Calculated properties

| Compound | Space group | System | Theory | Remark | Result |
|---|---|---|---|---|---|
| (10-10) surface of ruthenium carrying 1.1 F per nm² on the terrace | - | etch step *RuF4 + *F → RuF5(g) (the Ru is an adatom, and takes F from the terrace), 0.92 nm² cell | rev-vdW-DF2//r²SCAN+rVV10 | not checked against measurements; its electronic state is in doubt; r2SCAN+rVV10's magnetism here may be an artefact | reaction energy with the product kept adsorbed in its lowest-energy geometry found 0.36 eV |
| hafnon (HfSiO4) | - | vacancy-N pair (V_O–N_O), in its lowest form at each charge | DD-r²SCAN | its two charges lie on unlike sites or axes; not checked against measurements | double donor level (+2/+1) above E_v 2.77 eV; d(E_T − E_V)/dp, +2/+1 level -13 meV/GPa; shift per unit pressure of the (+2/+1) trap depth measured from the conduction band edge, E_C − E_T 37 meV/GPa |
| bare rutile TiO2(110) | - | etch step *TiCl + HCl(g) → *TiCl-Cl + H (on 1 O) (HCl splitting its H-Cl bond; once the site has reacted with 1 HCl), 1.15 nm² cell | rev-vdW-DF2//r²SCAN+rVV10 | not checked against measurements; other bonds change too; sensitive to the slab's thickness | E(product) − E(separated reactants) -1.10 eV |
| the reaction CH3CH2OH* → CH3CH2O* + H* on Mo(110) precovered with 2.9 (CH3)3CN per nm² | - | 1.75 nm² cell | rev-vdW-DF2 | this method missed its lab check on clean surfaces' barriers; the clean surface's cell may differ in width | ΔΔE_TS (covered − clean, each vs. gas phase) 0.43 eV |
| L10 TiAl(101) / 7 atomic planes of N-terminated rock-salt TiN(111) / L10 TiAl(101) junction | - | listed from the bottom up, matched at 2:4:2 surface cells, strained by up to 4%, close-packed rows parallel, the two leads aligned | r2SCAN meta-GGA | this method missed its lab check; an idealized interface | interfacial work of adhesion, TiN to upper TiAl 5.80 J/m² |
| tetragonal (P42/nmc) Hf0.5Zr0.5O2 with Sn on 6.25% of the cation sites | - | clamped to the polar phase's (111) plane at +2% biaxial strain, in its own lowest orientation, one quasi-random Hf15Zr15Sn2O64 cell | DFT-LDA | not checked against measurements; the tetragonal cell is distorted, and is tetragonal only on average | direction-averaged optical permittivity 5.27 |
| P in place of Mo at the metastable (non-ground-state) coincidence interface of tetragonal MoSi2(110) with O-terminated α-quartz SiO2(0001) | - | one solute atom per 1.59 nm², matched at 9:7 surface cells, rotated by 19°, SiO2 strained by 4.4% and 4% | RPBE | the same calculation in r2SCAN missed its lab check; an idealized interface, with no sites tried inside the SiO2; the partner has distorted; the clean interface may be only metastable; the conductor would break within itself first; the fracture surfaces are metastable; the bare oxygen-rich face may have a lower form | Rice-Wang change in cleavage work per impurity atom (negative when embrittling), impurity left on the MoSi2 side of the cleaved interface -0.15 eV |
| amorphous In-Ga mixed oxide with a molar In-to-Ga ratio of 1:2 | - | O atom (bonded to 1 In and 2 Ga; 2.66 Å from the defect) at an O vacancy holding one H (charge +1; as H on metal; the missing O was bonded to 1 In and 2 Ga; nearest metals Ga at 1.8 Å, Ga at 1.9 Å, In at 2.1 Å, Ga at 3.0 Å and Ga at 3.3 Å) | LAK on r²SCAN geometries | such values missed their lab check; a learned potential made the glass | C_Q (e²qQ/h) of ¹⁷O 5.29 MHz |
| the aqueous cleavage of the Si-O bond of Si(CH2CH2CF3)(OH)2-OSiH3 (a cluster model of a low-k film or a silane's monolayer) by acid hydrolysis with H3O⁺ | - | 3 further explicit waters, etchant at 1 mol/L, associative path | ωB97M-V/C-PCM//B3LYP-D4 | this method missed its lab check; the change with temperature is unreliable; probably too high, as the hydronium must stay beside the bond | base-10 logarithm of the per-bond Eyring rate in s⁻¹ at 80 °C and an etchant concentration of 1 mol L⁻¹ -4.2; base-10 logarithm of the per-bond Eyring rate in s⁻¹ at 160 °C and an etchant concentration of 1 mol L⁻¹ -3.1 |
| GaP | F-43m, No. 216 | phosphorus recoil atom, bonded to 4 Ga, 144-atom cell at 0 K, kicked about 3° off [-1-1-1], 3° from pointing at a bonded neighbour, on a line that passes 0.1 Å from the Ga atom 2.4 Å ahead, one trajectory after a recoil of 14.3 eV | HSE06 on r²SCAN geometries | not checked against measurements | total formation energy of the relaxed residual defects 6.54 eV |
| hydroxylated monoclinic HfO2(-111), with 2.3 terminal OH and 2.3 bridging OH per nm² | - | surface Hf atom (bonded to 6 O, and to N of the adsorbate; 1.5 Å below the adsorbate-free surface's top heavy atom) beside the adsorbed product of the step O-W(NtBu)2(NMe2)* + H2O → O-W(NtBu)2(OH)* + HNMe2 (earlier: W(NtBu)2(NMe2)2 binds at O-H and loses NMe2 as HNMe2), coverage 0.76 per nm² | PBEsol ΔSCF on r²SCAN+rVV10 geometries | its lab check passed, but had no case like this; its calibration, in a metal, may not carry over; the product may have lower forms; less sure for a transition metal in a compound | E_B(Hf 4f7/2) (adsorbate-free surface E_vac = 0, calibrated to one experimental line) 21.18 eV |
| α-quartz SiO2(0001) with 9.7 geminal silanols per nm² | - | etch step (*O)SiF3 + SF4(g) → *OSF3 + SiF4(g) (SF4 breaking the last Si-O back bond; once the site has reacted with 1 HF), 1.44 nm² cell | transition-state theory on rev-vdW-DF2//r²SCAN+rVV10 | r2SCAN+rVV10 missed its lab check on barriers; the saddle may be that of another motion | log10 of the reaction rate per free site in s⁻¹ from the gas phase at 1 Torr and 25 °C -19.5; log10 of the reaction rate per free site in s⁻¹ from the gas phase at 1 Torr and 250 °C -10.9; log10 of the reaction rate per free site in s⁻¹ from the gas phase at 1 Torr and 600 °C -6.1; log₁₀(k / 1 s⁻¹), barrier crossing from an intermediate, T = 25 °C -10.2; log₁₀(k / 1 s⁻¹), barrier crossing from an intermediate, T = 250 °C 0.0; log₁₀(k / 1 s⁻¹), barrier crossing from an intermediate, T = 600 °C 5.3 |